1. pyridine/clean TaC(100), undissociated, 0.78 molecules/nm²: r²SCAN+rVV10 (remark: this method missed its lab check) adsorption energy, negative when adsorption is favourable -1.41 eV
2. N2H4 on the fluorinated anatase TiO2(101) surface, terminal F 5.2 nm⁻², bridging F 5.2 nm⁻², undissociated, 0.86 molecules/nm²: RPBE-D3//r²SCAN+rVV10 (remark: not checked against measurements) adsorption energy, negative when adsorption is favourable -0.92 eV
3. SiH3N(CH3)2/Si-terminated NbSi2(10-12) with an F precoverage of 16.3 nm⁻², 1.53 nm² surface supercell: rev-vdW-DF2 (remark: this method missed its lab check on clean surfaces; the surface itself rearranges; it may split as it lands; the layer has a lower arrangement that the search missed; may include a further rebuilding of the surface) surface binding energy of the adsorbate, E_b (negative if bound) -0.53 eV
4. atomic I adsorbate on Si-terminated PtSi(011), indexed with b < a < c, with a preadsorbed Si density of 15.8 per nm², 1.58 nm² surface supercell: optB88-vdW//rev-vdW-DF2 (remark: the same calculation in rev-vdW-DF2 missed its lab check on clean surfaces; the surface itself rearranges; the layer rearranges into a lower form than its reference; the search may have missed a lower arrangement of the layer) surface binding energy of the adsorbate, E_b (negative if bound) -2.86 eV, weakening of adsorption relative to the clean surface (positive if weaker) -0.14 eV
5. SiH2(NEt2)2 adsorbed on Si(100)-(2×1), with one NH2 and one H on each dimer, and every NH2 on the same side of the row, undissociated, 0.42 molecules/nm²: rev-vdW-DF2//r²SCAN+rVV10 (remark: not checked against measurements) adsorption energy, negative when adsorption is favourable -0.62 eV
6. iodine adatom on CH2CHCH2-precovered iridium (111) (2.9 × 10¹⁴ CH2CHCH2 per cm²), 1.03 nm² surface supercell: r²SCAN+rVV10//rev-vdW-DF2 (remark: the same calculation in rev-vdW-DF2 missed its lab check on clean surfaces) surface binding energy of the adsorbate, E_b (negative if bound) -3.13 eV, weakening of adsorption relative to the clean surface (positive if weaker) 0.22 eV
7. Ti(NMe2)4 adsorbed on hydroxylated rutile SnO2(110), with 4.7 terminal OH and 4.7 bridging OH per nm², undissociated, 0.78 molecules/nm²: RPBE-D3//r²SCAN+rVV10 (remark: not checked against measurements; the gap nearly closes, so it's sensitive to the cell and method; depends on the slab's thickness; at best metastable, as a reacted form is lower in r2SCAN+rVV10) adsorption energy, negative when adsorption is favourable -0.91 eV
8. H2 adsorbed on Rh(111) precovered with 1.9 hfac per nm², 1.57 nm² cell, hfac: hexafluoroacetylacetonate: RPBE//rev-vdW-DF2 (remark: the same calculation in rev-vdW-DF2 missed its lab check on clean surfaces) surface binding energy of the adsorbate, E_b (negative if bound) -0.03 eV
9. WCl5 adsorbed on bare β-Ga2O3(010), coverage 0.73 per nm², intact: r²SCAN+rVV10 (remark: not checked against measurements; the surface is metastable, as it has a lower form; at best metastable, as a reacted form is lower in r2SCAN+rVV10; a bond of the surface opens) adsorption energy, negative when adsorption is favourable -3.93 eV
10. SiCl4 adsorbed on the Ni/Si-terminated (111) surface of NiSi precovered with 1.3 iPr-amd per nm², 1.54 nm² cell, iPr-amd: N,N'-diisopropylacetamidinate: optB88-vdW//rev-vdW-DF2 (remark: the same calculation in rev-vdW-DF2 missed its lab check on clean surfaces) surface binding energy of the adsorbate, E_b (negative if bound) -0.65 eV
11. SiH2I2 adsorbed on bare β-Si3N4(0001), coverage 0.67 per nm², intact: RPBE-D3//r²SCAN+rVV10 (remark: not checked against measurements; the surface is metastable, as it has a lower form; at best metastable, as a reacted form is lower in r2SCAN+rVV10) adsorption energy, negative when adsorption is favourable -1.33 eV
12. TiBr4 adsorbed on Al-terminated γ-TiAl(110) precovered with 8.8 CH3 per nm², 1.37 nm² surface supercell: optB88-vdW//rev-vdW-DF2 (remark: the same calculation in rev-vdW-DF2 missed its lab check on clean surfaces; the surface itself rearranges; the layer rearranges into a lower form than its reference; the search may have missed a lower arrangement of the layer; may include a further rebuilding of the surface; the layer is metastable) surface binding energy of the adsorbate, E_b (negative if bound) -0.83 eV
13. Al/Ru-terminated RuAl(110) with adsorbed H2O: RPBE//rev-vdW-DF2 (remark: the same calculation in rev-vdW-DF2 missed its lab check) surface binding energy of the adsorbate, E_b (negative if bound) -0.18 eV
14. SiH2I2 adsorbed at 13.4 Si nm⁻² precoverage on the Ni-terminated δ-Ni2Si(100) surface (axes b<a<c), 1.05 nm² surface supercell: r²SCAN+rVV10//rev-vdW-DF2 (remark: the same calculation in rev-vdW-DF2 missed its lab check on clean surfaces) surface binding energy of the adsorbate, E_b (negative if bound) -0.64 eV
15. MoBr4/Si-terminated Mo3Si(110) with an H precoverage of 14.8 nm⁻², 1.35 nm² surface supercell: r²SCAN+rVV10//rev-vdW-DF2 (remark: the same calculation in rev-vdW-DF2 missed its lab check on clean surfaces; the layer rearranges into a higher form than its reference, and a lower one may exist; an adsorbed state may be short-lived) surface binding energy of the adsorbate, E_b (negative if bound) -3.16 eV
16. SiH4* on Si-terminated C54-TiSi2(111) precovered by I* at 6.6 nm⁻², 1.36 nm² surface supercell: rev-vdW-DF2 (remark: this method missed its lab check on clean surfaces; the surface itself rearranges; an adsorbed state may be short-lived) surface binding energy of the adsorbate, E_b (negative if bound) -0.20 eV